Computed values

According to r2SCAN, the (001) face of calcium iron nitride Ca3FeN3 (space group Cmcm) (thickness t = 12.4 Å) has a net magnetization of 0.43 μB/atom.
According to PBEsol, a (110) film of VFeGa (about 10 Å thick, with Zn for the outermost Ga) has a net magnetization of 0.03 μB/atom.
At the AM05 level, SrFe2O6 (space group P-31m) shows a net magnetization of 0.67 μB/atom.
At the r2SCAN level, a thin (010)-oriented layer of magnesium osmium oxide MgOsO4 (~13 Å slab cut parallel to {110} of the tetragonal parent structure, with Se occupying the outermost O sites) shows a net magnetization of 0.15 μB/atom.
According to HSE12s, the (11-20) surface of NiCu5 (space group P-3m1) (3.8 Å film) has a net magnetization of 0.17 μB/atom.
According to AM05, the Fe-Cu-Pd-Pt compound FeCuPd8Pt (space group Cm) has a net magnetization of 0.46 μB/atom.
According to HSE03, the (010) face of silver manganese fluoride Ag3MnF7 (space group Cm) (thickness t = 3.5 Å) has a net magnetization of 0.27 μB/atom.
At the PBEsol level, ScVAsPO8 (space group Cm) shows a net magnetization of 0.17 μB/atom.
According to r2SCAN, KHoS2 (space group R-3m) (remark: not the ground state) has a net magnetization of 1.00 μB/atom.
According to SOGGA, the Ni-Fe compound Ni3Fe (space group P4/nmm) has a net magnetization of 1.10 μB/atom. As measured, Ni3Fe (Cu3Au type, Pm-3m) has a saturation moment per atom of 1.2 μB (0 K, ordered state).
According to PBEsol, ScInMnSe3 (space group Cmcm) (remark: not the ground state) has a net magnetization of 0.78 μB/atom.
At the r2SCAN level, Fe2Pt2Pd5 (space group C2/m) shows a net magnetization of 0.98 μB/atom.
At the HSE06 level, the Fe-Co-Pt compound Fe2CoPt (space group I-4m2) shows a net magnetization of 2.17 μB/atom.
According to PBEsol, Co2Ge3O8 (space group C2/m) has a net magnetization of 0.46 μB/atom.
At the HSE06+D3 level, a two-dimensional (2D) nanosheet of copper fluoride CuF3 (space group C2/m) (number of layers: 1) shows a net magnetization of 0.50 μB/atom.
According to PBEsol, the (101) face of iron aluminum silicide Fe5Al4Si (space group P4/mmm) (thickness t = 5.5 Å) has a net magnetization of 0.68 μB/atom.